Compound & Functional & Remark & log10 of the forward rate coefficient in s⁻¹ at 200 °C & log10 of the forward rate coefficient in s⁻¹ at 300 °C & log10 of the forward rate coefficient in s⁻¹ at 400 °C & log10 of the reverse rate constant in s⁻¹ at 300 °C, per site at unit coverages \\
\hline
SiSiSi* → Si2* + Si* on Mo(321) & harmonic transition-state theory on r2SCAN+rVV10//rev-vdW-DF2 & the same calculation in rev-vdW-DF2 missed its lab check on barriers; an adsorbate's atoms are at most weakly bonded to each other & 7.7 & 8.6 & 9.2 & 7.8 \\